Calculated properties

Calculations on the reaction N(surface) + H2O(g) + 1/2 H2(g) → O(surface) + NH3(g) on initially bare TiN(100) in which 2.8 N per nm² have been substituted by O (0.71 nm² cell) with rev-vdW-DF2//r2SCAN+rVV10 (remark: not checked against measurements) yield a mean ΔE_rxn from zero up to this coverage of -0.51 eV and a mean differential reaction energy over the coverage step from 1.4 per nm² to this coverage of -0.45 eV.
With PBEsol, we obtain for Ru_5 cluster adsorbed on Ti(0001) (lowest form found, unreacted with the surface) (remark: the same calculation in r2SCAN+rVV10 missed its lab check; includes a change of the slab's own moment; a larger cell may hold a lower, longer shape; the program warned about an electronic state; the slab's magnetism may be an artefact) an Eb/n relative to isolated adatoms (positive = attractive) of -0.07 eV and an energy to remove one atom from the cluster as an isolated adatom of -0.08 eV.
Calculations on CH3O/Ir(111) (1.03 nm² cell) with rev-vdW-DF2 yield an adsorbate formation energy, averaged over all adsorbates at 8.7/nm², with respect to CH4(g), H2O(g) and H2(g) of 1.29 eV, an adsorbate formation energy, averaged over all adsorbates at 9.7/nm², with respect to CH4(g), H2O(g) and H2(g) of 1.43 eV and an adsorbate formation energy, averaged over all adsorbates at 10.7/nm², with respect to CH4(g), H2O(g) and H2(g) of 1.57 eV.
With r2SCAN + transition-state theory with r2SCAN vibrations, we obtain for TiSi2 (Cmcm) (stoichiometric crystal) (remark: this method missed its lab check on diffusion in compounds; leaves out a mechanism that could be faster; a lower path may exist) a local Arrhenius slope at 300 °C, as an activation energy, of the net-transport (not tracer) diffusivity of Ti in the b direction of 5.12 eV, a base-10 logarithm of the net-transport diffusion coefficient of titanium along [010], as distinct from its tracer value, in cm²/s at 100 °C of -67.0, a base-10 logarithm of the net-transport diffusion coefficient of titanium along [010], as distinct from its tracer value, in cm²/s at 300 °C of -42.9, a base-10 logarithm of the net-transport diffusion coefficient of titanium along [010], as distinct from its tracer value, in cm²/s at 400 °C of -36.2, a pre-exponential D0 for net mass transport of Ti along [010], non-tracer of 100 cm²/s and an activation volume for net-transport (non-tracer) diffusion of Ti along the b axis of 1.78 atomic volumes.
Calculations on a surface O atom (bonded to 4 La; 1.0 Å below the adsorbate-free surface's top heavy atom) beside the adsorbed product of the step Hf(NMe2)4 → Hf(NMe2)3* + NMe2* on clean hexagonal La2O3(0001) (coverage 0.83 per nm²) with HSE06 ΔSCF on r2SCAN+rVV10 geometries (remark: its lab check passed, but had no case like this; the substrate's O line converged slowly; the product may have lower forms; a little less sure, as it converged slowly) yield an O 1s CLS relative to the substrate component of -0.15 eV.
Calculations on an In atom (bonded to 6 O; 3.56 Å from the defect) at an O vacancy holding one H (charge +1; as H on metal; the missing O was bonded to 1 In, 1 Ga and 2 Zn; nearest metals Zn at 2.0 Å, Zn at 2.0 Å, Ga at 2.2 Å, In at 2.9 Å and Zn at 3.1 Å) in amorphous In-Ga-Zn-O (In:Ga:Zn = 2:1:2) with r2SCAN (remark: not checked against measurements; a learned potential made the glass; includes a lasting rearrangement of the glass; without the cell's charged background, about 0.2 eV higher per unit of positive charge; with the core hole its sign may differ) yield an In 1s binding energy shift in the initial-state approximation, relative to the In mean in the pristine film of 0.26 eV and an In 1s binding energy shift in the initial-state approximation, relative to the same atom without the defect of 0.29 eV.
With HSE06 on r2SCAN+rVV10 geometries, we obtain for the orthorhombic antipolar polymorph of ZrO2 with Pbca symmetry (stress-free) (remark: not checked against measurements) a HOMO offset relative to the polar orthorhombic Pca2_1 phase, with levels aligned at the anions of -0.13 eV and an E_CBM − E_CBM(polar Pca21 phase), aligned at the anions of -0.15 eV.
With a collision-limit estimate on r2SCAN-D4//PBE0-D3(BJ), we obtain for the gas-phase reaction SeHBr → SeH + Br (remark: not checked against measurements) an upper bound on log10(k∞/s⁻¹) at 200 °C of -7.9, an upper bound on log10(k∞/s⁻¹) at 300 °C of -3.9 and an upper bound on log10(k∞/s⁻¹) at 400 °C of -1.1.
Calculations on an isolated pair of neutral Ag and Ta atoms (lowest electronic state found, relative to the separate atoms) with scalar-relativistic r2SCAN (remark: not checked against measurements) yield an interaction potential at an internuclear distance of 0.4 Å of 7708.4 eV, an interaction potential at an internuclear distance of 0.45 Å of 5326.3 eV, an interaction potential at an internuclear distance of 0.5 Å of 3755.4 eV, an interaction potential at an internuclear distance of 0.6 Å of 2016.8 eV, an interaction potential at an internuclear distance of 0.7 Å of 1150.7 eV and an interaction potential at an internuclear distance of 0.8 Å of 670.0 eV.
Calculations on the reaction O-H* + HfCp(OMe)3 → O-Hf(OMe)3* + CpH (HfCp(OMe)3 = (cyclopentadienyl)trimethoxohafnium) on Cu2O(100) with 5.6 bridging OH per nm² (a model of copper's native oxide) (1.43 nm² cell, gas at 10 Pa) with transition-state theory on HSE06-D3(BJ)//r2SCAN+rVV10 (remark: r2SCAN+rVV10 missed its lab check on sticking probabilities; with estimated vibrations) yield a log10(r_net / s⁻¹) per site at 150 °C, competing reactions neglected of 0.5, a log10(r_net / s⁻¹) per site at 250 °C, competing reactions neglected of -0.4, a log10(r_net / s⁻¹) per site at 350 °C, competing reactions neglected of -1.0 and a log10(r_net / s⁻¹) per site at 450 °C, competing reactions neglected of -1.4.
With r2SCAN+rVV10, we obtain for a short-circuited capacitor of tetragonal P4mm BaTiO3(001) with TiC(001) electrodes (16 cation planes thick, ending in TiO2 below and BaO above, rock-salt TiC strained to fit the film, abrupt single-domain model, polarized away from the top interface, at the interface that the polarization points away from) (remark: not checked against measurements; the electrode is strained by up to 8.2%) an O(film)–Ti(electrode) contacts per unit interface area of 6.4 per nm², a closest O(film)···Ti(electrode) contact of 1.90 Å, a mean contact distance between the film's oxygen and the electrode's titanium atoms of 1.90 Å, a Ba(film)–Ti(electrode) contacts per unit interface area of 31.8 per nm², a closest Ba(film)···Ti(electrode) contact of 3.24 Å and a mean contact distance between the film's barium and the electrode's titanium atoms of 3.49 Å.
With PBE0-D3(BJ)//ωB97X-D3(BJ), we obtain for the gas-phase dissociative ionization e⁻ + In(OEt) → In + OEt⁺ (rearranged) + 2 e⁻ (remark: not checked against measurements) a 0 K thermochemical limit for the reaction of 9.62 eV.
With DD-PBE0 on HSE06 geometries, we obtain for a zinc substitutional in silicon (charge 0, spin 1, about C3v symmetry, nucleus: Si with 3 Si at 2.33 to 2.35 Å and 1 Zn at 2.45 Å, 2.45 Å from the atom with the most spin, mean of 3 alike) (remark: the ground state is unsure; sensitive to the k-mesh) a ∫(ρ↑ − ρ↓) dV over the atom's Voronoi cell of 0.200 electrons.
With PBEsol ΔSCF on r2SCAN+rVV10 geometries, we obtain for a Ti atom (bonded to 4 Br, and to Ni of the surface) of intact adsorbed TiBr4 on bare NiAl (110) substrate (coverage 1.08 per nm²) (remark: its lab check passed, but had no case like this; its calibration, in a metal, may not carry over; less sure for a transition metal in a compound) a Ti 2p3/2 core-level binding energy (CLBE, Fermi-level reference, aligned to one measured peak) of 454.89 eV.
Calculations on gaseous TiCpH3 (name: (cyclopentadienyl)trihydridotitanium) with ωB97M-V without VV10//ωB97X-D3(BJ) yield a μ of 2.21 D.
Calculations on the gas-phase reaction Mo(NtBu)2(NMe2)2 + NH3 → Mo(NtBu)2(NH2)(NMe2) + HNMe2 with transition-state theory on ωB97M(2)//PBE0-D3(BJ) (remark: not checked against measurements; the barrier from the reactants' complex may be much higher) yield a decadic logarithm of the rate per molecule (s⁻¹) at T = 200 °C with 100 Pa of the co-reactant of -3.4, a decadic logarithm of the rate per molecule (s⁻¹) at T = 300 °C with 100 Pa of the co-reactant of -2.4 and a decadic logarithm of the rate per molecule (s⁻¹) at T = 400 °C with 100 Pa of the co-reactant of -1.7.
With HISS, we obtain for an O dangling bond (single Si back-bond) near SiO2 on Si(001), model no. 3 (5.4 Å into the amorphous SiO2 from interface 1) (remark: one site in one model; the same calculation in HSE06 missed its lab check) a 0/-1 trap level above the silicon valence band edge of 0.18 eV.
With a collision-limit estimate on r2SCAN-D4//PBE0-D3(BJ), we obtain for the gas-phase reaction Ga(dmap) → Ga + dmap (dmap: 1-dimethylamino-2-propoxo) (remark: not checked against measurements) an upper bound on log10(k∞/s⁻¹) at 200 °C of -27.2, an upper bound on log10(k∞/s⁻¹) at 300 °C of -19.5 and an upper bound on log10(k∞/s⁻¹) at 400 °C of -14.0.
Calculations on interstitial H in amorphous In-Ga-Zn oxide (In:Ga:Zn = 2:3:1) with HISS (remark: a learned potential made the glass; not checked against measurements; some of its traps are shallow in r2SCAN, and may ionise in a larger cell) yield an inter-site SD of the energy change on going from the hydride to a hydroxyl beside two trapped electrons at net charge -1 of 0.49 eV.
Calculations on gaseous B(iPr)Cl2⁺ (doublet, cation of: dichloro(isopropyl)borane) with ωB97X-D3(BJ) yield a distance between the central B atom and a coordinating C atom of 1.845 Å, a distance between the central B atom and a coordinating Cl atom of 1.682 Å, a smallest angle between B–C and B–Cl bonds at the same B atom of 111 deg, a largest C–B–Cl bond angle of 116 deg and a θ_Cl-B-Cl of 133 deg.
With r2SCAN, we obtain for interstitial Cl in Pt (Fm-3m) (most stable site, Cl next to 4 Pt) (remark: run without spin, though r2SCAN would give the crystal moments) a net Bader charge of chlorine of -0.16 e and a Cl Bader volume of 11.4 Å³.
Calculations on the gas-phase reaction BBr3(PH3) → BBr3 + PH3 with a collision-limit estimate on ωB97M(2)//PBE0-D3(BJ) (remark: not checked against measurements; at the collision or kT/h limit) yield an upper bound on log10(k∞/s⁻¹) at 300 °C of 13.1.
With r2SCAN-D4//PBE0-D3(BJ), we obtain for the gas-phase reaction [SnI2]2 → 2 SnI2 a dissociation enthalpy ΔH at 298 K of 102.1 kJ/mol.
Calculations on the gas-phase reaction TiCl3(NEtMe) → TiCl3(NHMe) + C2H4 with transition-state theory on CCSD(T)//PBE0-D3(BJ) (remark: not checked against measurements) yield a log10 of the high-pressure-limit rate constant in s⁻¹ at 200 °C of -19.3, a log10 of the high-pressure-limit rate constant in s⁻¹ at 300 °C of -13.5 and a log10 of the high-pressure-limit rate constant in s⁻¹ at 400 °C of -9.4.
Calculations on the aqueous cleavage of the Si-Si bond of Si(OH)-Si across the dimer of a nine-atom cage cut from Si(100) and capped with H (a cluster model of silicon) by HF (3 further explicit waters, etchant at 1 mol/L, associative path) with PBE0-D3(BJ)/SMD//B3LYP-D4 (remark: this method missed its lab check) yield a ΔG of the reactant complex vs. separated reactants (25 °C) of 14.7 kJ/mol, a G(first intermediate, adduct) − G(separated reactants) at 25 °C of 55.9 kJ/mol, a ΔG(separated reactants → TS2) for Si–Si bond cleavage at 25 °C of 62.8 kJ/mol, a Gibbs free energy change at 25 °C from the separated reactants to the second intermediate, with the bond broken and a new group bonded to the central atom of 51.5 kJ/mol, a Gibbs energy ΔG of transition state 3 (involving 2 hydrogen transfers) at 25 °C referenced to the reactants at infinite separation of 48.6 kJ/mol and a product-complex free energy at 25 °C, referenced to the free reactants of -65.0 kJ/mol.
Calculations on Hf0.5Zr0.5O2 in the polar orthorhombic Pca2_1 structure with Al replacing 12.5% and Si replacing 6.25% of the cations, charge-balanced by vacancies on 3.12% of the O sites (stress-free, one quasi-random Hf13Zr13Al4Si2O62 cell) with HSE06 (remark: not checked against measurements; the polar phase is strongly distorted) yield a calculated VBM–CBM gap (counting any defect levels) of 4.83 eV.
Calculations on wurtzite ZnO doped with 50% Mg on the cation sites ((0001) film at +1% biaxial strain, one quasi-random Zn24Mg24O48 cell, single domain) with r2SCAN (remark: not checked against measurements) yield an e33 of 1.69 C m⁻², an e31 of -0.60 C m⁻², an e15 of -0.40 C m⁻² and a piezoelectric modulus e31,f of a laterally clamped film of -1.69 C m⁻².
Calculations on gaseous BBrI (name: bromoiodoboron) with binary-encounter-Bethe (BEB) theory on Hartree-Fock orbitals with an ωB97M-V threshold (remark: not checked against measurements) yield a maximum total electron ionization cross section σ_max of 10.9 Å² and an electron ionization (EI) cross-section peak energy of 58 eV.
With r2SCAN, we obtain for an O atom (bonded to 3 In and 1 Zn at 1.98 to 2.27 Å) in amorphous In-Ga-Zn oxide (In:Ga:Zn = 5:1:6) (defect-free, quenched sample 1) (remark: such values missed their lab check; a learned potential made the glass) a ¹⁷O quadrupole coupling C_Q (eQV_zz/h) of 2.82 MHz and an asymmetry ηQ of the quadrupole coupling tensor of 0.78.
With PBE0-D3(BJ)//ωB97X-D3(BJ), we obtain for the gas-phase dissociative ionization e⁻ + MoCp(allyl)(CO)2 → Mo(allyl)(CO)2 + Cp⁺ + 2 e⁻ (remark: not checked against measurements; a ground state's spin is unsure) a 0 K thermochemical limit for the reaction of 12.99 eV.
With ωB97M(2)//PBE0-D3(BJ), we obtain for the gas-phase reaction [SrI2]2 → 2 SrI2 (remark: not checked against measurements) a dissociation enthalpy ΔH at 298 K of 214.8 kJ/mol.
With PBEsol on HSE06 geometries, we obtain for interstitial C next to interstitial O in 4H-SiC (P63mc) (4H polytype, charge -1, spin 1/2, about Cs symmetry, nucleus: O with 1 C at 1.42 Å and 3 Si at 1.93 to 1.94 Å, part of the defect, 2.22 Å from the atom with the most spin) an a_iso(¹⁷O) of 1.65 MHz, an anisotropic part b of the ¹⁷O hyperfine interaction (A∥ = a_iso + 2b) of -1.59 MHz, an eQV_zz/h at the ¹⁷O nucleus of -7.92 MHz and a ∫(ρ↑ − ρ↓) dV over the atom's Voronoi cell of 0.008 electrons.